Formula & Symmetry & Case & Theory & Remark & Result \\
\hline
rhombohedral Mg$_{6}$SeTe$_{5}$ & #146 & ε$_{biax}$ = +2% in the (10-10) plane & r²SCAN & - & elastic strain energy 4.950 meV atom⁻¹; direction-averaged in-plane stress σ$_{ip}$ (positive for tension) 1.236 GPa \\
NiAs-type TiAs & - & [11-20], [1-100] shear strain component = +1.5% & MACE-MPA-0 (machine-learned potential) & - & elastic strain energy 0.933 meV atom⁻¹; τ 1.094 GPa \\
orthorhombic Al$_{2}$GaInP$_{4}$ & #38 & ε$_{biax}$ = +0.5% in the (001) plane & GGA-PBEsol & - & elastic strain energy 0.350 meV atom⁻¹; direction-averaged in-plane stress σ$_{ip}$ (positive for tension) 0.582 GPa \\
orthorhombic CaS$_{3}$ & #41 & (001) in-plane biaxial strain of -2.25%, no out-of-plane cell relaxation & GAM & - & elastic strain energy 7.004 meV atom⁻¹; direction-averaged in-plane stress σ$_{ip}$ (positive for tension) -2.070 GPa \\
PbCdSn2Se4 & P2/m & +1.5% uniaxial strain along [100] & HISS & - & elastic strain energy 1.072 meV atom⁻¹; uniaxial stress σ (positive in tension) 0.845 GPa \\
Hg2Zn3S2Te3 & R3m & +4.5% shear strain between [1-100] and [11-20] & B3LYP+SOC & - & elastic strain energy 3.642 meV atom⁻¹; τ 0.892 GPa \\
beta-CdAg$_{2}$I$_{4}$ & #121 & (100) in-plane biaxial strain of +2.4%, no out-of-plane cell relaxation & vdW-DF-cx & - & elastic strain energy 5.580 meV atom⁻¹; direction-averaged in-plane stress σ$_{ip}$ (positive for tension) 0.974 GPa \\
tetragonal ScBaSiF & #129 & (100) in-plane biaxial strain of +1.5%, no out-of-plane cell relaxation & r²SCAN & - & elastic strain energy 3.553 meV atom⁻¹; direction-averaged in-plane stress σ$_{ip}$ (positive for tension) 1.460 GPa \\
tetragonal ZnCd$_{2}$SeTe$_{2}$ & #119 & [001], [100] shear strain component = +1.2% & DFT-LDA & - & elastic strain energy 0.333 meV atom⁻¹; τ 0.307 GPa \\
trigonal Al$_{2}$AsSb & #156 & ε$_{biax}$ = +0.5% in the (0001) plane & TM & - & elastic strain energy 0.549 meV atom⁻¹; direction-averaged in-plane stress σ$_{ip}$ (positive for tension) 0.685 GPa \\
rock-salt InN & Fm-3m & -1.6% biaxial strain in the (110) plane & r²SCAN & - & elastic strain energy 8.055 meV atom⁻¹; direction-averaged in-plane stress σ$_{ip}$ (positive for tension) -6.528 GPa \\
tetragonal GeSiO$_{4}$ & #109 & uniaxially strained by -1% along [110] & GGA-PBEsol & - & elastic strain energy 0.606 meV atom⁻¹; uniaxial stress σ (positive in tension) -2.238 GPa \\
MgZnO2 & P4/mmm & +1.5% uniaxial strain along [110] & r²SCAN & - & elastic strain energy 1.226 meV atom⁻¹; uniaxial stress σ (positive in tension) 2.791 GPa \\
monoclinic Zr$_{3}$Cd$_{2}$O$_{8}$ & #12 & -2.4% [001] uniaxial strain, lateral dimensions fixed & r²SCAN & - & elastic strain energy 6.587 meV atom⁻¹; uniaxial stress σ (positive in tension) -6.252 GPa \\
zincblende BeS & #216 & uniaxially strained by +1% along [001] & r²SCAN & - & elastic strain energy 0.549 meV atom⁻¹; uniaxial stress σ (positive in tension) 1.291 GPa \\
Cu2Bi2O2SSe & P4mm & +2.4% uniaxial strain along [001] & PBEsol+D3(BJ) & - & elastic strain energy 1.901 meV atom⁻¹; uniaxial stress σ (positive in tension) 1.717 GPa \\
2H-WSe2 & P63/mmc & -1% uniaxial strain along [11-20] & rev-vdW-DF2 & - & elastic strain energy 1.400 meV atom⁻¹; uniaxial stress σ (positive in tension) -1.911 GPa \\
Ta2Nb7 & C2/m & +2% biaxial strain in the (100) plane & HSE12s & doubtful & elastic strain energy 3.050 meV atom⁻¹ \\
tetragonal B$_{2}$NP & #115 & (001) in-plane biaxial strain of +2%, no out-of-plane cell relaxation & GFN1-xTB (tight binding) & - & elastic strain energy 11.84 meV atom⁻¹; direction-averaged in-plane stress σ$_{ip}$ (positive for tension) 10.23 GPa \\
tetragonal Zn$_{2}$Mg$_{3}$O$_{5}$ & #139 & [001], [100] shear strain component = +3.6% & GGA-PBEsol & - & elastic strain energy 4.424 meV atom⁻¹; τ 4.134 GPa \\
GeSi7 & Cm & -0.8% biaxial strain in the (001) plane & PET-OMAD-S (machine-learned potential) & - & elastic strain energy 1.206 meV atom⁻¹; direction-averaged in-plane stress σ$_{ip}$ (positive for tension) -1.234 GPa \\
rhombohedral Cd$_{4}$S$_{2}$SeTe & #160 & +1.5% [1-100] uniaxial strain, lateral dimensions fixed & PET-OMAD-S (machine-learned potential) & - & elastic strain energy 1.389 meV atom⁻¹; uniaxial stress σ (positive in tension) 1.081 GPa \\
MgGeP2O8 & C2/m & -2% uniaxial strain along [001] & r²SCAN & - & elastic strain energy 1.636 meV atom⁻¹; uniaxial stress σ (positive in tension) -2.550 GPa \\
AgInSn2 & P4/mmm & +6.75% shear strain between [100] and [001] & PET-OMat-S (machine-learned potential) & - & elastic strain energy 7.004 meV atom⁻¹; τ 1.184 GPa \\
hexagonal YSH & #187 & ε$_{biax}$ = +1.6% in the (11-20) plane & r²SCAN & - & elastic strain energy 4.955 meV atom⁻¹; direction-averaged in-plane stress σ$_{ip}$ (positive for tension) 3.322 GPa \\
trigonal Au$_{2}$LaSrP$_{2}$ & #164 & uniaxially strained by -2.4% along [11-20] & PET-OMAD-S (machine-learned potential) & - & elastic strain energy 4.986 meV atom⁻¹; uniaxial stress σ (positive in tension) -3.086 GPa \\
rhombohedral CsBrF$_{2}$ & #166 & ε$_{biax}$ = +0.75% in the (0001) plane & GGA-PBEsol & - & elastic strain energy 0.202 meV atom⁻¹; direction-averaged in-plane stress σ$_{ip}$ (positive for tension) 0.184 GPa \\
monoclinic GaTaSeCl$_{4}$ & #5 & uniaxially strained by -2% along [100] & rVV10 & - & elastic strain energy 0.703 meV atom⁻¹; uniaxial stress σ (positive in tension) -0.407 GPa \\
tetragonal InBa$_{2}$O$_{3}$F & #129 & (001) in-plane biaxial strain of +2%, no out-of-plane cell relaxation & r²SCAN & - & elastic strain energy 9.084 meV atom⁻¹; direction-averaged in-plane stress σ$_{ip}$ (positive for tension) 3.978 GPa \\
monoclinic CdLi$_{2}$SiSe$_{2}$STe & #8 & ε$_{biax}$ = +2.4% in the (001) plane & GGA-PBEsol & - & elastic strain energy 4.363 meV atom⁻¹; direction-averaged in-plane stress σ$_{ip}$ (positive for tension) 1.182 GPa \\
HgGaAlS3Se & P1 & -3% biaxial strain in the (010) plane & SevenNet-l3i5 (machine-learned potential) & - & elastic strain energy 9.350 meV atom⁻¹; direction-averaged in-plane stress σ$_{ip}$ (positive for tension) -2.100 GPa \\
TiO2 & Pna21 & +1% uniaxial strain along [010] & PET-OMAD-S (machine-learned potential) & - & elastic strain energy 0.273 meV atom⁻¹; uniaxial stress σ (positive in tension) 0.359 GPa \\